Calculated properties

At the r2SCAN+D3(BJ) level, W4Se5S3 (Cm, No. 8) (+0.75% strain applied along the [010] axis) shows a maximum distance from S to its first-shell neighbors of 2.414 Å and an average transverse strain of -0.135 %.

According to DFT-HSE06, SrPb2SnTe3S (Pm) (-2% uniaxial strain along [100]) has a maximum distance from S to its first-shell neighbors of 3.040 Å and an average transverse strain of 0.650 %.

According to r2SCAN+D3(BJ), Sn2NbSe2S4 (C2/m, No. 12) (-0.75% (001) biaxial strain) has a maximum distance from S to its first-shell neighbors of 2.639 Å and a strain perpendicular to the (001) plane of 0.360 %.

At the r2SCAN+D3(BJ) level, C10H2F4O2S (P-1, No. 2) shows a maximum distance from S to its first-shell neighbors of 1.716 Å.

At the DFT-r2SCAN level, Hg3CdSTe3 (Amm2, No. 38) (+1% (001) biaxial strain) shows a maximum distance from S to its first-shell neighbors of 2.650 Å and a strain perpendicular to the (001) plane of -1.465 %.

According to DFT-r2SCAN, ScInCS (P2/m) (+1.5% uniaxial strain along [001]) has a maximum distance from S to its first-shell neighbors of 2.841 Å and an average transverse strain of -0.384 %.

At the DFT-r2SCAN level, Sn6S5 (C2/m, No. 12) (-0.8% strain applied along the [001] axis) shows a maximum distance from S to its first-shell neighbors of 3.384 Å and an average transverse strain of 0.341 %.

At the r2SCAN+D3(BJ) level, Ti3ZrS3Se5 (Cm) (at 2 GPa) shows a maximum distance from S to its first-shell neighbors of 2.507 Å and a relative volume variation of -4.809 %.

At the HSE06+D3 level, SO2 (Aea2) (-2% uniaxial strain along [010]) shows a maximum distance from S to its first-shell neighbors of 1.423 Å and an average transverse strain of 0.594 %.

At the HSE06+D3 level, Ga4Te2SeS (Pm, No. 6) (-1% strain applied along the [010] axis) shows a maximum distance from S to its first-shell neighbors of 2.392 Å and an average transverse strain of 0.208 %.

According to DFT-r2SCAN, PdS2 (Pnnm, No. 58) (+2.4% (100) biaxial strain) has a maximum distance from S to its first-shell neighbors of 2.023 Å and a strain perpendicular to the (100) plane of -2.686 %.

At the DFT-HSE06 level, La2YIn3S6 (C2/m) (+0.75% biaxial strain in the (010) plane) shows a maximum distance from S to its first-shell neighbors of 3.364 Å and a strain perpendicular to the (010) plane of -0.487 %.

At the r2SCAN+D3(BJ) level, S (Pnnm, No. 58) (-1.5% (001) biaxial strain) shows a maximum distance from S to its first-shell neighbors of 2.051 Å and a strain perpendicular to the (001) plane of 0.894 %.

At the HSE06+D3 level, HfS2Br2 (C2/m, No. 12) (+1.5% (001) biaxial strain) shows a maximum distance from S to its first-shell neighbors of 2.047 Å and a strain perpendicular to the (001) plane of -0.584 %.

According to HSE06+D3, dimorphite (As4S3) (Pnma) (+0.5% biaxial strain in the (001) plane) has a maximum distance from S to its first-shell neighbors of 2.235 Å and a strain perpendicular to the (001) plane of -0.325 %.

According to DFT-r2SCAN, Sn8S4SeTe3 (C2/m, No. 12) (+2% strain applied along the [001] axis) has a maximum distance from S to its first-shell neighbors of 3.260 Å and an average transverse strain of -0.568 %.

According to r2SCAN+rVV10, PdS6Br2 (P-1) (-1% uniaxial strain along [001]) has a maximum distance from S to its first-shell neighbors of 2.296 Å and an average transverse strain of 0.416 %.

According to DFT-r2SCAN, CuAg3Zn2Si2S8 (P1) (+2% uniaxial strain along [010]) has a maximum distance from S to its first-shell neighbors of 2.590 Å and an average transverse strain of -0.683 %.

According to r2SCAN+D3(BJ), ReMoS4 (P21/m, No. 11) (at p = 4 GPa) has a maximum distance from S to its first-shell neighbors of 2.486 Å and a relative volume variation of -6.594 %.

At the r2SCAN+D3(BJ) level, ZrTeS2 (Pm, No. 6) (+2% (001) biaxial strain) shows a maximum distance from S to its first-shell neighbors of 3.236 Å and a strain perpendicular to the (001) plane of -1.448 %.

According to r2SCAN+D3(BJ), NbWS2Se2 (Pm) (+0.8% biaxial strain in the (001) plane) has a maximum distance from S to its first-shell neighbors of 2.442 Å and a strain perpendicular to the (001) plane of -0.302 %.

According to r2SCAN+D3(BJ), C26H10F4S4 (P21/c) (at 0.5 GPa) has a maximum distance from S to its first-shell neighbors of 1.760 Å and a relative volume variation of -3.402 %.

According to r2SCAN+D3(BJ), S8O (Pca21, No. 29) (at p = 8 GPa) has a maximum distance from S to its first-shell neighbors of 2.177 Å and a relative volume variation of -23.91 %.

According to r2SCAN+rVV10, Mo3Se2S2Te2 (Cm, No. 8) (at p = 4.5 GPa) has a maximum distance from S to its first-shell neighbors of 2.413 Å and a relative volume variation of -7.811 %.

At the DFT-r2SCAN level, α-AgSbS2 (C2/c, No. 15) (+2.4% (100) biaxial strain) shows a maximum distance from S to its first-shell neighbors of 2.638 Å and a strain perpendicular to the (100) plane of -2.094 %.

At the DFT-HSE06 level, LaPS (Pnma) shows a maximum distance from S to its first-shell neighbors of 3.005 Å.

According to HSE06+D3, C4H6N2S2Sn (Pmmn) (at 1 GPa) has a maximum distance from S to its first-shell neighbors of 1.593 Å and a relative volume variation of -7.444 %.

According to DFT-r2SCAN, Hg3Cd2S2Se3 (Cm, No. 8) (-2.4% (100) biaxial strain) has a maximum distance from S to its first-shell neighbors of 2.587 Å and a strain perpendicular to the (100) plane of 2.796 %.

According to DFT-HSE06, ZnMgS2 (Pmc21, No. 26) has a maximum distance from S to its first-shell neighbors of 2.452 Å.

According to r2SCAN+rVV10, NbSTe (Cm, No. 8) (at p = 3 GPa) has a maximum distance from S to its first-shell neighbors of 2.522 Å and a relative volume variation of -6.578 %.

At the r2SCAN+D3(BJ) level, ReW2TaS8 (Cm, No. 8) (+2% strain applied along the [001] axis) shows a maximum distance from S to its first-shell neighbors of 2.457 Å and an average transverse strain of -0.357 %.

According to r2SCAN+D3(BJ), Co2S (Cmcm, No. 63) (at p = 4 GPa) has a maximum distance from S to its first-shell neighbors of 2.150 Å and a relative volume variation of -5.257 %.